Simulation summary

Cu2OF2 (space group Fddd, no. 70)
functional: r2SCAN+U
mean Bader charge (Cu): 1.30 e
mean Bader charge (O): -1.15 e
mean Bader charge (F): -0.72 e

Ca2CuAu2 (space group Immm, no. 71)
functional: r2SCAN meta-GGA
mean Bader charge (Ca): 1.39 e
mean Bader charge (Cu): -0.25 e
mean Bader charge (Au): -1.27 e

RaHf(AsO4)2 (space group C2/m, no. 12)
functional: r2SCAN meta-GGA
mean Bader charge (Ra): 1.75 e
mean Bader charge (Hf): 2.81 e
mean Bader charge (As): 2.87 e
mean Bader charge (O): -1.29 e

C6H10O5 (space group C2)
functional: r2SCAN+rVV10
mean Bader charge (C): 0.60 e
mean Bader charge (H): 0.23 e
mean Bader charge (O): -1.19 e

MgZrZn11 (space group C2/m)
functional: r2SCAN meta-GGA
mean Bader charge (Mg): 1.56 e
mean Bader charge (Zr): 1.38 e
mean Bader charge (Zn): -0.27 e

C4H16Mo4N2O14 (space group P-1)
functional: r2SCAN+U+rVV10
mean Bader charge (N): -1.12 e
mean Bader charge (H): 0.26 e
mean Bader charge (Mo): 2.84 e
mean Bader charge (C): 0.25 e
mean Bader charge (O): -1.03 e

Au3Zn2 (space group Fdd2, no. 43)
functional: r2SCAN meta-GGA
mean Bader charge (Au): -0.41 e
mean Bader charge (Zn): 0.62 e

FrCeAuTe3 (space group Cmcm)
functional: r2SCAN+rVV10
mean Bader charge (Fr): 0.78 e
mean Bader charge (Ce): 1.68 e
mean Bader charge (Au): -0.39 e
mean Bader charge (Te): -0.69 e

K5CmMo4O16 (space group P2/m)
functional: r2SCAN meta-GGA
mean Bader charge (K): 0.88 e
mean Bader charge (Cm): 2.23 e
mean Bader charge (Mo): 2.70 e
mean Bader charge (O): -1.09 e

BaMg6Bi4 (space group I4/mmm, no. 139)
functional: r2SCAN+rVV10
mean Bader charge (Ba): 1.27 e
mean Bader charge (Mg): 1.42 e
mean Bader charge (Bi): -2.45 e

Ti5B2As (space group I4/mcm)
functional: r2SCAN meta-GGA
mean Bader charge (Ti): 1.15 e
mean Bader charge (B): -1.83 e
mean Bader charge (As): -2.09 e

ZnAl4As4Se (space group R3m, no. 160)
functional: r2SCAN meta-GGA
mean Bader charge (Zn): 0.75 e
mean Bader charge (Al): 2.09 e
mean Bader charge (As): -2.00 e
mean Bader charge (Se): -1.10 e

In5GaBi (space group P4/mmm, no. 123)
functional: r2SCAN meta-GGA
mean Bader charge (In): 0.10 e
mean Bader charge (Ga): -0.24 e
mean Bader charge (Bi): -0.25 e

ordered Ta0.5Nb2.5Mo2 (space group P4/mmm, no. 123)
functional: r2SCAN meta-GGA
mean Bader charge (Ta): -0.07 e
mean Bader charge (Nb): 0.48 e
mean Bader charge (Mo): -0.58 e

FeRuRh6 (space group P4/mmm, no. 123)
functional: r2SCAN meta-GGA
mean Bader charge (Fe): 0.76 e
mean Bader charge (Ru): 0.24 e
mean Bader charge (Rh): -0.17 e

Ca2Bi (space group P4/nmm, no. 129)
functional: r2SCAN+rVV10
mean Bader charge (Bi): -2.22 e

SrZnIn (space group P-6m2, no. 187)
functional: r2SCAN meta-GGA
mean Bader charge (Sr): 1.35 e
mean Bader charge (Zn): -0.54 e
mean Bader charge (In): -0.81 e

Hf3InCN (space group P-3m1)
functional: r2SCAN meta-GGA
mean Bader charge (Hf): 1.71 e
mean Bader charge (In): -0.94 e
mean Bader charge (C): -2.19 e
mean Bader charge (N): -2.02 e

Ba3Sb2S7 (space group C2/c, no. 15)
functional: r2SCAN+rVV10
mean Bader charge (Ba): 1.50 e
mean Bader charge (Sb): 1.14 e
mean Bader charge (S): -0.97 e

PbErInCl6 (space group P-31c, no. 163)
functional: r2SCAN+rVV10
mean Bader charge (Pb): 1.35 e
mean Bader charge (Er): 2.12 e
mean Bader charge (In): 0.85 e
mean Bader charge (Cl): -0.72 e

Mg4PdAgAu2 (space group R-3m, no. 166)
functional: r2SCAN meta-GGA
mean Bader charge (Mg): 1.60 e
mean Bader charge (Pd): -1.48 e
mean Bader charge (Ag): -0.99 e
mean Bader charge (Au): -1.96 e

C3H16F7N (space group P63, no. 173)
functional: r2SCAN+rVV10
mean Bader charge (C): 0.26 e
mean Bader charge (H): 0.36 e
mean Bader charge (N): -1.08 e
mean Bader charge (F): -0.78 e

CsNaSeF6 (space group P312, no. 149)
functional: r2SCAN meta-GGA
mean Bader charge (Cs): 0.95 e
mean Bader charge (Na): 0.91 e
mean Bader charge (Se): 2.33 e
mean Bader charge (F): -0.70 e

ordered Hf0.5Zr0.5Cu (space group P4/mmm, no. 123)
functional: r2SCAN meta-GGA
mean Bader charge (Hf): 1.32 e
mean Bader charge (Zr): 1.21 e
mean Bader charge (Cu): -1.27 e

YRhH3 (space group Cmcm)
functional: r2SCAN meta-GGA
mean Bader charge (Y): 1.92 e
mean Bader charge (Rh): -0.60 e
mean Bader charge (H): -0.44 e

ReH2Cl6 (space group C2/c, no. 15)
functional: r2SCAN+rVV10
mean Bader charge (Re): 1.78 e
mean Bader charge (H): 0.36 e
mean Bader charge (Cl): -0.42 e

BaAg2Zn2 (space group P-1, no. 2)
functional: r2SCAN meta-GGA
mean Bader charge (Ba): 1.27 e
mean Bader charge (Ag): -0.58 e
mean Bader charge (Zn): -0.05 e

Ba2PdPtGa6 (space group R-3m, no. 166)
functional: r2SCAN meta-GGA
mean Bader charge (Ba): 1.24 e
mean Bader charge (Pd): -0.94 e
mean Bader charge (Pt): -1.34 e
mean Bader charge (Ga): -0.03 e

Na9GdGe4S12 (space group C2, no. 5)
functional: r2SCAN meta-GGA
mean Bader charge (Na): 0.87 e
mean Bader charge (Gd): 1.96 e
mean Bader charge (Ge): 1.07 e
mean Bader charge (S): -1.17 e

HfZr2In (space group P4/mmm, no. 123)
functional: r2SCAN meta-GGA
mean Bader charge (Hf): 0.11 e
mean Bader charge (Zr): 0.40 e
mean Bader charge (In): -0.91 e

RbAg3TeSe (space group C2/m, no. 12)
functional: r2SCAN+rVV10
mean Bader charge (Rb): 0.79 e
mean Bader charge (Ag): 0.17 e
mean Bader charge (Te): -0.54 e
mean Bader charge (Se): -0.76 e

SmAu2In (space group Fm-3m)
functional: r2SCAN meta-GGA
mean Bader charge (Sm): 1.64 e
mean Bader charge (Au): -1.02 e
mean Bader charge (In): 0.40 e